When 4-atom Mg cluster on the Co(0001) surface (most stable flat-lying geometry) is calculated with RPBE, the shortest Mg-Mg distance within the cluster is 3.11 Å, the shortest distance to a surface Co atom is 2.53 Å, the net Bader charge on the cluster is 3.47 e, the net Hirshfeld spin moment on the cluster is 0.0 μB and the adhesion energy against the free cluster frozen in this shape (positive if bound) is 5.91 eV.
We ran rev-vdW-DF2 on C/c-TaN(100) (single adatom, clean distorted surface) (remark: not checked against measurements; a soft, vacancy-free slab, unlike the real crystal; one such structure, met by chance) and found that its adsorption energy from the free atom, once it has entered or rearranged the surface is -7.311 eV.
We ran HSEsol on F on O's site next to In on Sn's site in rutile SnO2 (space group P42/mnm) (in its lowest form at each charge) (remark: the supercell may bias an open shell's anisotropy; not checked against measurements) and found that its slope of the formation energy with tensile biaxial strain in the (001) plane (charge +1, Fermi level at the valence band top) is -69 meV/% and its slope of the formation energy with tensile strain under uniaxial stress along [100] (charge +1, Fermi level at the valence band top) is -14 meV/%.
We ran a mean-field microkinetic model on RPBE//rev-vdW-DF2 (worse than guessing on published processes) on thermal ALD of Ru on Ru(10-15) from Ru(chd)(CO)3, then O2, then H2 (doses: 10 Pa for 2 s then 100 Pa for 10 s then 100 Pa for 10 s, with 5 s purges, chd: 1,3-cyclohexadiene) (remark: this model missed its lab check; every site acts as a step edge in the model; the precursor already loosens a ligand as it lands; the model has no sink for the precursor's carbon, so any that stays limits growth; saturation is unsure, as dense layers rebuild the surface; etching; that may be false, as this functional puts deposition too far uphill; etching may be this functional's error) and found that its net Ru growth per cycle (300 °C) is -160 atoms/nm².
When an ordered monolayer of the sulfonic acid C4H10O3S (R-SO3H → RSO3* + H*, R = butyl, H* on a surface anion) on bare GaN(10-10) (3.04 molecules per nm², 1 per cell) is calculated with rev-vdW-DF2 (remark: this kind of calculation missed its lab check), the monolayer thickness (from the uncoated surface's top atom to the molecules', not counting H) is 5.4 Å.
We ran BEEF-vdW on rev-vdW-DF2 geometries on an ordered monolayer of the sulfonic acid C10H5F17O3S (R-SO3H → RSO3* + ½ H2, R = 1H,1H,2H,2H-perfluorodecyl) on clean Ag(111) (packing density 2.78 molecules/nm², 1 per supercell) (remark: not checked against measurements) and found that its reaction energy per molecule (from the uncoated surface and the gas, negative if favourable) is -1.50 eV and its work function of the uncoated surface is 4.65 eV.
When a vacancy–silicon defect pair (V_{Sb}–Si_{Sb}) in GaSb (charge +2, Cs symmetry, local vibrational mode: the highest of 3, mainly a stretch of Ga-Si) is calculated with RPBE at r2SCAN's lattice, the harmonic wavenumber (64-site cell, one k-point) is 382 cm-1.
We ran LAK on r2SCAN geometries on an O atom (bonded to 1 In and 2 Zn; 2.93 Å from the defect) at interstitial H (charge -1; as H on metal; nearest metals Zn at 1.7 Å, Zn at 1.7 Å, Zn at 2.1 Å, Zn at 2.6 Å and In at 3.1 Å) in amorphous In-Zn mixed oxide with a molar In-to-Zn ratio of 1:5 (remark: such values missed their lab check; a learned potential made the glass; usually not the lowest form at this charge) and found that its quadrupole coupling C_Q of ¹⁷O is 3.92 MHz.
We ran DFT-r2SCAN on Pca2₁ Hf0.5Zr0.5O2 with 3.12% Ba on cation sites, compensated by vacancies on 1.56% of O sites ((111) layer under equibiaxial strain of -1%, one Zr16Hf15BaO63 special quasi-random cell, domain-wall-free switching through Pbcm with oxygen displaced across the cation layers) (remark: the same calculation in r2SCAN+rVV10 missed its lab check; real films switch at far lower fields) and found that its intrinsic coercive field from the path's steepest slope (forward) is 17.7 MV/cm and its intrinsic coercive field from the path's steepest slope (backward) is 16.8 MV/cm.
When the reactant complex of the gas-phase ligand exchange WH2(O)F2 + AlH3 → WH3(O)F + AlH2F (singlet) is calculated with PBE0-D3(BJ)//ωB97X-D3(BJ) (remark: not checked against measurements), the enthalpy at 298 K relative to the separated reactants is -156.2 kJ/mol.
When the product complex of the gas-phase ligand exchange Hf(N(CH3)2)3Cp + Si2H6 → HfH(N(CH3)2)2Cp + CH3N(CH3)SiH2SiH3 (spin multiplicity 1) is calculated with ωB97X-D3(BJ), the Si-N distance (bond that the reaction forms) is 1.83 Å and the Si-N Mayer bond order (bond that the reaction forms) is 0.80.
We ran HISS + one-dimensional multiphonon theory with HSE06 coupling on a nitrogen substitutional (N_{C}) in diamond (C) (total magnetic moment 0 μB for q = +1 and 1 μB for q = 0) (remark: the carrier changes its orbital on the way; from an extrapolated curve; other routes probably dominate; near or past the s-wave limit, so it only shows fast capture; such values missed their lab check badly, and real capture can be far faster) and found that its direct multiphonon capture cross-section at 300 K (electron capture at charge +1) is 1.6e-13 cm².
We ran DFT-r2SCAN on an O atom (neighbours Ga at 1.81 Å (which has 4 O), Ga at 1.87 Å (5 O), Ga at 2.03 Å (6 O); 3.82 Å from the defect) at interstitial H (charge -1; as H on metal; nearest metals Ga at 1.6 Å, Ga at 1.8 Å, Ga at 2.8 Å, Ga at 2.8 Å and Ga at 3.0 Å) in am-Ga2O3 (remark: not checked against measurements; a learned potential made the glass; usually not the lowest form at this charge; includes a lasting rearrangement of the glass; without the cell's charged background, about 0.2 eV higher per unit of positive charge; with the core hole its sign may differ) and found that its initial-state O 1s binding-energy shift (relative to its element's mean in the defect-free film) is 0.28 eV and its initial-state O 1s binding-energy shift (relative to the same atom without the defect) is -0.21 eV.
When Ir on Si's site in β-Si3N4 (space group P63/m) (charge -1, spin 1, about Cs symmetry, nucleus: Ir with 5 N at 1.94 to 2.51 Å, part of the defect and with the most spin) is calculated with DD-PBE0 on HSE06 geometries (remark: transition-metal guests' couplings missed their lab check; the ground state is unsure; much of the isotropic part may be the PAW potential's error; the PAW potential made test molecules' isotropic parts too large; the orbital term is left out, and may be large; the isotropic part lacks core polarization), the isotropic ¹⁹³Ir hyperfine coupling a is -69.9 MHz.
When Si on Hf's site (charge 0; 1.9 Å into the amorphous HfO2 from the SiO2/HfO2 interface nearest the channel's lower face; nearest its centre are Si at 0.0 Å, O at 1.6 Å and O at 1.6 Å) in a stack of HfO2-on-SiO2 dielectric stack on the (001) surface of silicon is calculated with PBEsol on HSE06 geometries (remark: atoms' shifts narrowly missed their lab check; one small model of the interface; includes a wider rearrangement of the stack), the initial-state Hf 4f binding-energy shift caused by the defect (one atom 3.7 Å from the defect's centre, the lower in value of 2 sorts there) is 0.08 eV, the initial-state Hf 4f binding-energy shift caused by the defect (one atom 3.7 Å from the defect's centre, the higher in value of 2 sorts there) is 0.20 eV, the initial-state O 1s binding-energy shift caused by the defect (one atom 3.7 Å from the defect's centre, the lower in value of 2 sorts there) is 0.14 eV and the initial-state O 1s binding-energy shift caused by the defect (one atom 3.7 Å from the defect's centre, the higher in value of 2 sorts there) is 0.23 eV.
When vacancy-assisted magnesium migration in NbB2 (space group P6/mmm, No. 191) (on the Nb sublattice, in a pair with one Nb vacancy) is calculated with PBEsol on r2SCAN geometries (remark: not checked against measurements; activation energies built on it missed their lab check), the migration barrier (within the (001) plane) is 6.52 eV, the upper bound on the migration barrier (in all three dimensions) is 8.88 eV and the top of the highest hop in which the guest moves (above the lowest guest-vacancy pair) is 2.89 eV.
When Ag on Si's site in zinc-blende SiGe (space group F-43m) (an ordered alloy, charge 0, spin 1/2, about Cs symmetry, nucleus: Si with 4 Ge at 2.36 to 2.40 Å, 4.78 Å from the atom with the most spin) is calculated with r2SCAN on HSE06 geometries (remark: not the lowest state that a search found; not HSE06's ground state; may be spin-contaminated; sensitive to the k-mesh; rough, as it's sensitive to the k-mesh; the isotropic part lacks core polarization), the isotropic ²⁹Si hyperfine coupling a is 16.3 MHz and the axial ²⁹Si hyperfine coupling b (A∥ = a + 2b) is 3.12 MHz.
We ran r2SCAN+rVV10//rev-vdW-DF2 on the reaction Ni(iPr-amd)2* → Ni(iPr-amd)* + iPr-amd* on Al/Ni-terminated NiAl(110) precovered with 3.0 C2H5 per nm² (1.64 nm² cell, iPr-amd: N,N'-diisopropylacetamidinate) (remark: the same calculation in rev-vdW-DF2 missed its lab check on clean surfaces' barriers; the surface itself rearranges; the clean surface was searched harder than the layer; DFT didn't follow the whole path; it binds differently on the clean surface) and found that its energy of the transition state less that on the clean surface, both relative to the gas is 1.54 eV.
We ran DFT-r2SCAN on interstitial Cl in WN (space group Pm-3m) (most stable site, Cl takes a site of N and pushes that atom out, Cl next to 4 W and 8 N, host N displaced off the lattice sites, Cl taken from HCl with release of H2) (remark: not checked against measurements; the lowest interstitial has a host atom off its site, which may take a high barrier to reach; in the undisturbed crystal it would dissolve less, bind to vacancies much more strongly and perhaps move faster) and found that its solution energy (without zero-point energy) is 3.97 eV and its solution energy (with zero-point energy) is 3.98 eV.
We ran ωB97X-D3(BJ) on the exchange reaction RhCl(CO)2(g) + GeH4(g) → RhH(CO)2(g) + GeH3Cl(g) and found that its Rh-H distance (new bond in the first product) is 1.52 Å, its Rh-H Mayer bond order (new bond in the first product) is 0.92, its Hirshfeld charge on the Rh in the first product is 0.08 e, its Ge-Cl distance (new bond in the second product) is 2.15 Å, its Ge-Cl Mayer bond order (new bond in the second product) is 1.01 and its Hirshfeld charge on the Ge in the second product is 0.33 e.
When the aqueous oxidation of the Si-Si bond of SiF-Si across the dimer of a nine-atom cage cut from Si(100) and capped with H (a cluster model of silicon) by HO2⁻ (microsolvated by 3 additional H2O, c(etchant) = 1 mol/L, oxidation in multiple steps) is calculated with LC-ωPBE-D3(BJ)/SMD//B3LYP-D4 (remark: this method missed its lab check), the Gibbs energy of the intermediate relative to the separated reactants (adduct, 25 °C) is -5.0 kJ/mol and the Gibbs energy of the second transition state relative to the separated reactants (Si-O forms, Si-Si breaks, O-O breaks and H transfer, 25 °C) is 25.3 kJ/mol.
When the gas-phase oxidative addition Rh(EtCp) + H2O → RhH(EtCp)(OH) is calculated with ωB97M-V//ωB97X-D3(BJ) (remark: this method missed its lab check on activation energies), the activation enthalpy at 298 K (from separated reactants, triplet path) is 52.7 kJ/mol.
We ran TASK on interstitial H near the interface of Al2O3 on In-terminated InAs(001) (1.0 Å into the InAs from interface 2, the lower cation-terminated (001) face of InAs against Al2O3, bonded to 1 O at charge +1, bonded to 1 In at charge -1) (remark: one site in one model; shallow levels aren't counted) and found that its stable charge across the gap of InAs is 1 e.
When the reaction O-H* + Zr(NMe2)4 → O-Zr(NMe2)3* + HNMe2 (first ligand exchange) on amorphous InGaZnO4 with 6.9 OH per nm² (1.16 nm² cell) is calculated with r2SCAN+rVV10 (remark: one patch of a glass that a learned potential made), the zero-point correction to the reaction energy (from the separated reactants to the separated products) is 0.02 eV.
When SiH2I2(ads) → SiHI2(ads) + H(ads) over EtCp-precovered (1.9 per nm²) Co/Si-terminated CoSi(100) (cell cross-section 1.56 nm^2) is calculated with RPBE//rev-vdW-DF2 (remark: the clean surface's cell may differ in width; the clean surface's value is doubtful), the energy of the transition state less that on the clean surface, both relative to the gas is -0.13 eV.
When an O vacancy with one H inside, in amorphous SnZnO (cation ratio Sn:Zn = 1:2) (Fermi energy set to the CBM, with respect to ½O2 and ½H2) is calculated with HISS (remark: a learned potential made the glass; not checked against measurements), the standard deviation over sites of the formation energy (charge +1) is 0.28 eV.
When a zirconium–hafnium defect pair (Zr_{Al}–Hf_{Al}) in AlN (charge -1, spin 1/2, about Cs symmetry, nucleus: Al with 4 N at 1.83 to 1.90 Å, 3.22 Å from the atom with the most spin, mean of 2 alike) is calculated with DFT-HSE06 (remark: the isotropic part lacks core polarization), the isotropic ²⁷Al hyperfine coupling a is 23.2 MHz and the axial ²⁷Al hyperfine coupling b (A∥ = a + 2b) is 1.34 MHz.
When a single interstitial Y atom in a-Mo2C (relaxed from the largest voids, site-averaged) is calculated with RPBE on r2SCAN geometries (remark: not checked against measurements; a learned potential made the glass), the solution energy (against bulk Y) is 0.92 eV.
When a scandium–nitrogen defect pair (Sc_{Hf}–N_{O}) in HfZrO4 (space group Pc, No. 7) (polar orthorhombic phase, Hf and Zr in alternate (001) planes, charge +1, at a 3-fold site of O, C1 symmetry, local vibrational mode: the only one, mainly a stretch of O-N) is calculated with PBEsol at r2SCAN's lattice (remark: its lab check passed, but had no case like this), the harmonic wavenumber is 985 cm-1.
When an O atom (bonded to 2 Ga and 1 Zn; 2.29 Å from the defect) at interstitial H (charge -1; as a hydroxyl; nearest metals Ga at 2.2 Å, Zn at 2.5 Å, Ga at 2.5 Å, Ga at 2.7 Å and Ga at 3.1 Å) in amorphous Ga-Zn mixed oxide with a molar Ga-to-Zn ratio of 5:1 is calculated with DFT-r2SCAN (remark: such values missed their lab check; a learned potential made the glass; metals trap two of the electrons; includes a lasting rearrangement of the glass), the quadrupole coupling C_Q of ¹⁷O is 5.73 MHz and the field-gradient asymmetry η is 0.57.
We ran TASK on r2SCAN geometries on α-Ga2O3 (R-3c) with F on 4.17% of the O sites (2.6×10²¹ cm⁻³) (periodic array of neutral dopants, at the undoped r2SCAN lattice, no spin-orbit coupling) (remark: not checked against measurements) and found that its dopant scattering potential for electrons (rms matrix element times cell volume, between states 0.86 Å⁻¹ apart and 1.91 eV from the band edge) is 17 eV Å³.
We ran a mean-field microkinetic model on RPBE//rev-vdW-DF2 (worse than guessing on published processes) on W thermal ALD on W(110) with WCl6 as the precursor and B2H6 as the co-reactant (doses: 10 Pa for 2 s then 100 Pa for 10 s, with 5 s purges) (remark: this model missed its lab check) and found that its lowest temperature of the ALD window (scanned from 50 to 400 °C) is 175 °C and its highest temperature of the ALD window (scanned from 50 to 400 °C) is 400 °C.